{"formula": "low-density amorphous structure of InGaZnO4 at 4.75 grams per cubic centimetre", "case": "Zn atom (bonded to 4 O; to 5 O without the defect; 2.59 Å from the defect) at an O vacancy holding one H (charge -1; as H on metal; the missing O was bonded to 2 In, 1 Ga and 1 Zn; nearest metals Ga at 1.7 Å, Zn at 2.6 Å, In at 2.6 Å, In at 3.0 Å and Zn at 3.4 Å)", "xc": "DFT-r2SCAN", "remark": "not checked against measurements; a learned potential made the glass; it may ionize in a larger cell; metals trap two of the electrons, and in HSE06 such forms are almost never as stable as charge +1; includes a lasting rearrangement of the glass; without the cell's charged background, about 0.2 eV higher per unit of positive charge; with the core hole its sign may differ", "Zn 1s binding energy shift without final-state effects, relative to the Zn average in the defect-free film [eV]": 0.47, "initial-state zinc 1s core-electron binding energy minus that of the same atom without the defect [eV]": 0.21}